hybrid DFT (HSE06) gives Ga4Al2AsSb5 [P1, triclinic] a calculated largest eigenvalue gap in the neighborhood of the Fermi level of 1.134 eV and a calculated energy gap between occupied and unoccupied states of 1.134 eV.
DFT (PBEsol) gives the (100) InAl4As3Sb2 surface [C2, monoclinic] (18.8 Å thin film) an electron affinity of 4.3 eV.
WC gives Ga8N3P3Sb2 [Pm, monoclinic] a DOS near EF (about ±0.4 eV) of 0.086 states/eV per atom.
DFT (PBEsol) gives the (001) surface of Au3CuIn [P21/c] (8.3 Å film) an E_vac − EF of 4.6 eV.
r2SCAN+rVV10 predicts that Pt12AuSb3 (platinum gold antimonide) [P4/mmm, tetragonal] has a DOS near EF (about ±0.4 eV) of 0.500 states/eV per atom.
DFT (r2SCAN) predicts that a (10-10)-oriented film of intermetallic Sc6Zr2Ag (~15 Å thick, indexed on the ordered crystal's axes, outermost Sc replaced by Y) has an E_vac − EF of 3.5 eV.
DFT (r2SCAN) gives CaCu3Si3GeO12 [R-3, rhombohedral] a volume of 9 Å3/atom.
HSEsol predicts that Sc4As2PSe [P4/mmm, tetragonal] has a B0 of 102 GPa.
hybrid DFT (HSE06) predicts that LiBr [P42/mnm] has a calculated largest eigenvalue gap in the neighborhood of the Fermi level of 6.162 eV and a calculated energy gap between occupied and unoccupied states of 6.162 eV. In the lab, LiBr (rock salt, Fm-3m) shows a band gap of 7.6 eV (mostly low-temperature values).
DFT (r2SCAN) gives Ca4Se3 (calcium selenide) [R-3m, rhombohedral] a volume of 29 Å3/atom.
HSEsol predicts that intermetallic Pt2CuAl [Pmmm, orthorhombic] has a calculated bandgap energy of 0.0 eV.
PET-OMat-S (machine-learned potential) predicts that the (0001) facet of Au2Sb (gold antimonide) [P63/mmc, hexagonal] (4.3 Å thin film) has a surface energy σ of 0.9 J/m².
DFT (r2SCAN) predicts that Ta replacing Sc in intermetallic Sc2RhGa8 [Cmmm, orthorhombic] (1 out of 6) has a DOS near EF (about ±0.4 eV) of 0.310 states/eV per atom.
PET-OMat-S+D3(BJ) (machine-learned potential) predicts that the (010) surface of Li2BrI [Cm] (10.8 Å film) has a surface energy σ of 0.3 J/m².
DFT (r2SCAN) predicts that intermetallic Ba2Ir2AlIn7 [P2/m, monoclinic] has a volume of 25 Å3/atom.
PBEsol0 gives K2Cu2SiC3 [I4mm, tetragonal] a calculated bandgap energy of 2.5 eV.
DFT (r2SCAN) predicts that Au replacing Sn in LiNbO3-type ZnSnO3 [R3c, rhombohedral] (1 out of 8) has a total magnetic moment per cell of 1 Bohr magnetons and a largest local spin magnetic moment μ_spin of 0.450 Bohr magnetons.
r2SCAN+SOC gives the (11-20) facet of LaPt2PdSi2 (lanthanum platinum palladium silicide) [P-3m1, trigonal] (10.5 Å thin film) a surface energy σ of 1.5 J/m².
DFT (r2SCAN) gives In4B4P2Sb3As3 [Fmm2] an average distance from As to its 2 nearest neighbors of 2.211 Å.
DFT (PBEsol) predicts that SnGe2 (tin germanide) [I-4m2, tetragonal] has a volume of 27 Å3/atom.
DFT (PBEsol) gives a neutral Ga vacancy in InGa2Al2N5 [Imm2] (30-atom cell) a calculated energy gap between occupied and unoccupied states of 0.363 eV.
HISS predicts that a neutral Hf antisite on the Nb site in HfTa4Nb2C7 (hafnium tantalum niobium carbide) [P-1, triclinic] (28-atom supercell) has a DOS near EF (about ±0.4 eV) of 0.222 states/eV per atom.
vdW-DF3-opt1 predicts that a neutral Au-on-Hf antisite in Hf2Au8Zn [C2/m] (33-atom cell, from the pure elements) (remark: doubtful: it includes the strain energy of another functional's geometry) has a formation energy of 2.2 eV.
DFT (r2SCAN) gives Al2In3GaN2As4 [Cm, monoclinic] a DOS near EF (about ±0.4 eV) of 0.169 states/eV per atom.